AgZrZn$_2$ [Amm2]
functional: r2SCAN meta-GGA
phonon-limited resistivity at 300 K: 38.6 μΩ cm

zinc germanium arsenide [R3m]
functional: r2SCAN meta-GGA
remark: doubtful
phonon-limited resistivity at 300 K: 71.7 μΩ cm

cubic dititanium carbide
functional: r2SCAN meta-GGA
phonon-limited resistivity at 300 K: 27.7 μΩ cm

CaYGaSi [Amm2]
functional: r2SCAN meta-GGA
phonon-limited resistivity at 300 K: 69.2 μΩ cm

YTaSb [P4/nmm]
functional: r2SCAN meta-GGA
phonon-limited resistivity at 300 K: 19.6 μΩ cm

ZrAl [P4/mmm]
functional: r2SCAN meta-GGA
phonon-limited resistivity at 300 K: 19.1 μΩ cm
experiment: ZrAl (Cmcm): resistivity = 105 μΩ cm (293 K)

Sc$_2$SbS [P-6m2]
functional: GGA-PBEsol
phonon-limited resistivity at 300 K: 34.0 μΩ cm

NbPdGe [P6$_3$mc]
functional: r2SCAN meta-GGA
remark: doubtful
phonon-limited resistivity at 300 K: 161.9 μΩ cm

Hf$_2$Ti$_2$Al$_3$ [P6/mmm]
functional: GGA-PBEsol
phonon-limited resistivity at 300 K: 26.6 μΩ cm

TaTi$_2$W$_3$ [P4/mmm]
functional: r2SCAN meta-GGA
phonon-limited resistivity at 300 K: 24.4 μΩ cm

SrCaAg2 [P4/mmm]
functional: GGA-PBEsol
phonon-limited resistivity at 300 K: 13.9 μΩ cm

RhNi2Al3 [P-3m1]
functional: GGA-PBEsol
phonon-limited resistivity at 300 K: 10.5 μΩ cm